[rev-vdW-DF2] NiSr2O2Br2 (space group I4/mmm, tetragonal), magnetic moments reversed on every other (001) plane: cell parameter a = 3.907 Å, cell length c = 17.95 Å, density = 5.160 g cm⁻³, average distance from each atom to its closest neighbor = 2.474 Å
[DFT (LDA)] BaSn2Te3 (space group P-3m1), P-3m1 order with 17% unlike pairs (remark: doubtful: it includes the strain energy of another functional's geometry): E − E(P-3m1 order, 33% unlike pairs) = -12.59 meV atom⁻¹
[rev-vdW-DF2] α-N (space group Pa-3, cubic), starting from the Pa-3 structure (remark: doubtful: two programs disagree under rev-vdW-DF2): V/N = 21 Å³/atom
[DFT (LDA)] GaHf6N (space group R-3, rhombohedral): mean density of states in a window of roughly ±0.2 eV centred on E_F = 0.784 states/eV per atom